Simulation summary

Formula & Symmetry & System & Theory & Surface energy σ [J m⁻²] \\
\hline
InAl2NAs2 & P3m1 & (11-20) surface, 9.6 Å film & GGA-PBEsol & 0.67 \\
Fe1 Pd4 Pt4 & I4/mmm & (110) facet, film thickness 17.4 Å & GGA-PBEsol & 1.95 \\